DFT results

optB86b-vdW on r2SCAN geometries gives Sb migration by the vacancy mechanism in PtAl2 in Fm-3m (on Al's site, paired with a vacancy of Al) (remark: not checked against measurements) a solute-vacancy binding energy (positive if they attract) of 0.35 eV.